Task: estimate the PET-OMat-S (machine-learned potential) result for GaSc2Zr4Te2 (Amm2, No. 38).
Answer: polycrystalline shear wave velocity 2.731 km/s and θ_D from elastic constants 323.9 K

Task: estimate the MACE-MPA-0 (machine-learned potential) result for Al5PtCuNi2Ir (Cm, No. 8).
Answer: polycrystalline shear wave velocity 2.816 km/s and θ_D from elastic constants 384.9 K

Task: estimate the DFT-PBEsol result for Al3In2P3As2 (R3m, No. 160).
Answer: polycrystalline shear wave velocity 3.058 km/s and θ_D from elastic constants 355.0 K

Task: estimate the SevenNet-0 (machine-learned potential) result for Sn2CdZnO6 (R3, No. 146).
Answer: polycrystalline shear wave velocity 2.259 km/s and θ_D from elastic constants 325.3 K

Task: estimate the PET-OMat-S (machine-learned potential) result for Hf3Ru3BiAsP (P-6).
Answer: polycrystalline shear wave velocity 2.236 km/s and θ_D from elastic constants 287.9 K

Task: estimate the SevenNet-l3i5 (machine-learned potential) result for Ba2ScGaO4F2 (I4/mmm).
Answer: polycrystalline shear wave velocity 3.410 km/s and θ_D from elastic constants 466.6 K

Task: estimate the PET-OMAD-S (machine-learned potential) result for AlRu3Si2 (P-3m1, No. 164).
Answer: polycrystalline shear wave velocity 3.592 km/s and θ_D from elastic constants 515.0 K

Q: What does DFT-PBEsol give for L1₂-ordered Pt3Ag?
A: The polycrystalline shear wave velocity is 1.993 km/s and the θ_D from elastic constants is 269.3 K.

Q: What does MACE-MPA-0 (machine-learned potential) give for TaK2RbO8 (I-4, No. 82)?
A: The polycrystalline shear wave velocity is 1.782 km/s and the θ_D from elastic constants is 231.5 K.

Q: What does MACE-MPA-0 (machine-learned potential) give for ZnMgSn6O8 (P1, No. 1)?
A: The polycrystalline shear wave velocity is 1.610 km/s and the θ_D from elastic constants is 199.9 K.

Task: estimate the SevenNet-0 (machine-learned potential) result for Y10GdLa (Cm, No. 8).
Answer: polycrystalline shear wave velocity 1.006 km/s and θ_D from elastic constants 106.1 K

Q: What does DFT-PBE give for Mg8Si3Ge (Pm-3m, No. 221)?
A: The polycrystalline shear wave velocity is 4.469 km/s and the θ_D from elastic constants is 526.2 K.